First-principles data

| formula | space group | system | theory | remark | result |
|---|---|---|---|---|---|
| Y₂InGaAl₃N₇ | Cm | - | PET-MAD-S 1.6 (machine-learned potential) | - | volume 13.2 Å³/atom |
| BeZnSi2As4 | C2 | - | TASK | - | theoretical band gap 1.83 eV |
| Ca₃PtZn₃ | P1̄ | Zn-site Hg (9-fold site), 1 of 12 replaced | HSE | - | density of states within about 0.4 eV of the Fermi level 0.494 states/eV per atom |
| Ti₂Ni₂Ag | P4/mbm | Ti-site Ta, 1 of 12 replaced | LDA | doubtful: it includes the strain energy of another functional's geometry | substitution energy 0.61 eV |
| La2Au4GaSi3 | C222 | - | r²SCAN | - | density of states within about 0.4 eV of the Fermi level 0.344 states/eV per atom |
| Y₂ScInN | P4/mmm | - | LDA | doubtful: it includes the strain energy of another functional's geometry | energy of mixing from Sc3InN and Y3InN in the Pm-3m structure 19.54 meV/atom |
| hexagonal perovskite barium nickelate | - | Ni-site Ti, 1 of 6 replaced | evGW0@r²SCAN | - | theoretical widest gap near the Fermi level 3.577 eV; theoretical gap between filled and empty levels 3.577 eV |
| Ca₃IrAl₃Si₂ | P6̄2m | (101̄0) facet, 17.8 Å slab | rev-vdW-DF2 | - | work function 2.92 eV |